Computed values

With HSEsol, we obtain for a Nb_Ta center (site 2 of 3) in Li₂Ta₃N₅ (C2/m) (16.7% Nb-doped) a density of states within about 0.4 eV of the Fermi energy of 0.106 states/eV per atom.
With r2SCAN+SOC, we obtain for Pd₂AuSi₄ (R3̄m) a density of states within about 0.4 eV of the Fermi energy of 0.288 states/eV per atom.
With HSE06, we obtain for Ge₃Bi₁₂SiTe₂₀ (P31m) a theoretical largest gap near E_F of 0.436 eV and a theoretical energy of the lowest unoccupied state relative to the highest occupied state of 0.000 eV.
With HSE06, we obtain for the (100) surface of TiTa (P4/nmm) (8.2 Å film) a workfunction of 3.45 eV.
Calculations on Y₃InIr₄O₁₄ (R3̄m) with SevenNet-l3i5 (machine-learned potential) yield a bulk modulus K of 191 GPa.
With MS0, we obtain for a Hf_Zr center (13-fold site) in Zr₆CoSn₂ (P6̄2m) (substitution level 1/18) (remark: doubtful: it includes the strain energy of another functional's geometry) a substitution energy E_sub of 0.26 eV.
Calculations on Ba₂SrCa(1 1 0) surface (F4̄3m) (6.6 Å thick film) with r²SCAN yield a mean NN distance of 3.905 Å, a geometric slab thickness excluding atomic radii of 3.596 Å and a minimum interatomic distance of 3.813 Å.
Calculations on In₆Al₃GaP₁₀ (C2) with HSE06 yield a density ρ of 4.072 g/cm3, a mean NN distance of 2.464 Å, an a of 5.714 Å, a b lattice parameter of 28.71 Å, a cell parameter along the c axis of 5.714 Å and a lattice parameter β (conventional cell) of 90.02 deg.